DFT results

We ran HSE06 ΔSCF on r2SCAN+rVV10 geometries on an N atom (bonded to 3 Si of the surface) of reacted NF3 (split into N (on Si) and 3 × F (on Si)) on Si(100)-(2×1), with one F on each dimer atom (coverage 0.85 per nm²) (remark: not checked against measurements; other products may be lower) and found that its core-level N 1s binding-energy shift (relative to N bonded to 3 F in gaseous NF3) is -10.37 eV. When the Al–vacancy complex (Al$_{B}$–V$_{N}$) in h-BN in P6$_{3}$/mmc, hexagonal (at the measured lattice, charge +1, atom: N with 2 B at 1.40 to 1.43 Å and 1 Al at 1.77 Å, 1.8 Å from the defect) is calculated with r2SCAN ΔSCF (remark: such values missed their lab check), the core-level N 1s binding-energy shift (relative to the perfect crystal) is -0.37 eV, the initial-state part of the N 1s shift (relative to the perfect crystal) is -0.26 eV and the final-state (screening) part of the N 1s shift (relative to the perfect crystal) is -0.11 eV. When the Ge–In complex (Ge$_{Ga}$–In$_{Ga}$) in wurtzite GaN (charge +1, atom: N with 1 Ge at 1.86 Å, 2 Ga at 1.97 to 1.98 Å and 1 In at 2.14 Å, 1.9 Å from the defect) is calculated with HSE06 ΔSCF on r2SCAN geometries (remark: such values missed their lab check), the core-level N 1s binding-energy shift (relative to the perfect crystal) is 0.81 eV. When an N atom (bonded to 5 Ta at 2.11 to 2.34 Å and 1 Hf at 2.51 Å; 3.0 Å from the defect's centre; 0.4 Å outside the electrode's outer plane) at H on O's site (1.9 Å into the amorphous HfO2 from the electrode's outer plane) in a stack of TaN(001)/a-HfO$_{2}$/TaN(001) MIM structure with 4.8 added oxygen atoms per nm² is calculated with LAK ΔSCF on r2SCAN geometries (remark: atoms' shifts narrowly missed their lab check; one small model of the interface; the stack has a lower, rebuilt form; includes a wider rearrangement of the stack; atoms move off their sites), the core-level N 1s binding-energy shift (relative to the same atom without the defect) is 0.61 eV. When an N atom (bonded to 2 C and Hf; one of 2 alike) of intact adsorbed Hf(NMe2)4 on hydroxylated monoclinic ZrO$_{2}$ (-111) facet with 4.5 μ-OH groups per nm² (surface concentration Γ = 0.75 nm⁻²) is calculated with PBEsol ΔSCF on r2SCAN+rVV10 geometries (remark: not checked against measurements; a bond of the surface opens), the core-level N 1s binding-energy shift (relative to N bonded to 2 C and Hf in gaseous Hf(NMe2)4) is -0.74 eV. We ran RPBE ΔSCF on r2SCAN+rVV10 geometries on an N atom (in C8H24N4Ta; bonded to 2 C and Ta, and to Mo of the surface; N-C 1.46 to 1.47 Å, N-Ta 2.15 Å, N-surface Mo 2.27 Å) of reacted Ta(NMe2)5 (split into C8H24N4Ta (on Mo) and C2H6N (on Mo)) on clean Mo(110) (surface concentration Γ = 0.89 nm⁻²) (remark: not checked against measurements; other products may be lower) and found that its core-level N 1s binding-energy shift (relative to N bonded to 2 C and Ta in gaseous Ta(NMe2)5, a mean over 5 such atoms, after adding the adsorbate-free surface's work function) is 0.59 eV. We ran r2SCAN ΔSCF on r2SCAN+rVV10 geometries on an N atom (in C2H8NOTi; bonded to H, 2 C and Ti; donating an H bond to O) of the adsorbed product of the step (O)2Ti(NMe2)2* + H2O → (O)2Ti(NMe2)(OH)* + HNMe2 (earlier: Ti(NMe2)4 binds at O-H and loses NMe2 as HNMe2, then the grafted group loses NMe2 as HNMe2 to another O-H) on hydroxylated (001) face of anatase-phase TiO$_{2}$ bearing 4.7 terminal OH groups per square nanometer (surface concentration Γ = 0.78 nm⁻²) (remark: not checked against measurements; the real surface's full reconstruction is left out; one NMe2 had taken a further hydrogen beforehand, which the equation doesn't show; the product may have lower forms) and found that its core-level N 1s binding-energy shift (relative to N bonded to 2 C and Ti in gaseous Ti(NMe2)4) is 3.20 eV, its initial-state part of the N 1s shift (relative to N bonded to 2 C and Ti in gaseous Ti(NMe2)4) is 3.59 eV and its final-state (screening) part of the N 1s shift (relative to N bonded to 2 C and Ti in gaseous Ti(NMe2)4) is -0.39 eV. We ran r2SCAN ΔSCF on r2SCAN+rVV10 geometries on an N atom (bonded to C and Ta; accepting an H bond from O) of intact adsorbed Ta(NtBu)(NMe2)3 on hydroxylated alpha-phase Al$_{2}$O$_{3}$ (0001) with 15.3 × 10¹⁴ bridging OH groups per cm² (surface concentration Γ = 0.73 nm⁻²) (remark: not checked against measurements) and found that its core-level N 1s binding-energy shift (relative to N bonded to C and Ta in gaseous Ta(NtBu)(NMe2)3) is -0.93 eV, its initial-state part of the N 1s shift (relative to N bonded to C and Ta in gaseous Ta(NtBu)(NMe2)3) is -0.07 eV and its final-state (screening) part of the N 1s shift (relative to N bonded to C and Ta in gaseous Ta(NtBu)(NMe2)3) is -0.86 eV. When an N atom (in C6H16N2Zr; bonded to 2 C and Zr; one of 2 alike) of the adsorbed product of the step O-H* + O-Zr(NEtMe)3* → (O)2Zr(NEtMe)2* + HNEtMe (earlier: Zr(NEtMe)4 binds at O-H and loses NEtMe as HNEtMe) on amorphous InGaZnO$_{4}$ with 6.9 OH groups/nm² (surface concentration Γ = 0.86 nm⁻²) is calculated with PBEsol ΔSCF on r2SCAN+rVV10 geometries (remark: not checked against measurements; one small patch, and a learned potential made the glass; the surface is metastable, as it has a lower form; the product may have lower forms), the core-level N 1s binding-energy shift (relative to N bonded to 2 C and Zr in gaseous Zr(NEtMe)4) is -0.51 eV. When an N atom (bonded to 2 C and Si, and to Si of the surface; one of 2 alike) of intact adsorbed SiH(NMe2)3 on bare (0001) face of beta-Si$_{3}$N$_{4}$ (surface concentration Γ = 0.67 nm⁻²) is calculated with HSE06 ΔSCF on r2SCAN+rVV10 geometries (remark: not checked against measurements; the surface is metastable, as it has a lower form; at best metastable, as a reacted form is lower), the core-level N 1s binding-energy shift (relative to N bonded to 2 C and Si in gaseous SiH(NMe2)3) is 2.12 eV. We ran r2SCAN ΔSCF on r2SCAN+rVV10 geometries on an N atom (bonded to O, and to 4 Cu of the surface) of intact adsorbed NO on clean Cu(100) (surface concentration Γ = 0.99 nm⁻²) (remark: not checked against measurements) and found that its core-level N 1s binding-energy shift (relative to N bonded to 3 H in gaseous NH3, after adding the adsorbate-free surface's work function) is -1.77 eV, its initial-state part of the N 1s shift (relative to N bonded to 3 H in gaseous NH3, after adding the adsorbate-free surface's work function) is 4.32 eV and its final-state (screening) part of the N 1s shift (relative to N bonded to 3 H in gaseous NH3, after adding the adsorbate-free surface's work function) is -6.09 eV. When an N atom (in C6H16NSi; bonded to 2 C and Si) of reacted SiH3(NiPr2) (split into C6H16NSi (on Hf and O) and H (on Hf)) on bare monoclinic HfO2(001) (coverage 0.95 per nm²) is calculated with r2SCAN ΔSCF on r2SCAN+rVV10 geometries (remark: not checked against measurements; the surface is metastable, as it has a lower form; other products may be lower), the core-level N 1s binding-energy shift (relative to N bonded to 2 C and Si in gaseous SiH3(NiPr2)) is 0.15 eV, the initial-state part of the N 1s shift (relative to N bonded to 2 C and Si in gaseous SiH3(NiPr2)) is 1.21 eV and the final-state (screening) part of the N 1s shift (relative to N bonded to 2 C and Si in gaseous SiH3(NiPr2)) is -1.06 eV.